DFT results

Compound & System & Functional & Remark & Copper 2p3/2 core-electron binding energy shift (ΔCEBE) from the same level in the substrate [eV] \\
\hline
Cu$_{2}$O(111) (clean surface) & surface Cu atom (bonded to O, and to N of the adsorbate; 0.6 Å below the adsorbate-free surface's top heavy atom) beside intact adsorbed aniline, coverage 0.81 per nm² & PBEsol ΔSCF on r2SCAN+rVV10 geometries & its lab check passed, but had no case like this; another termination may be more stable; the surface is metastable, as it has a lower form; includes a rearrangement of the slab; less sure for a transition metal in a compound & 0.45 \\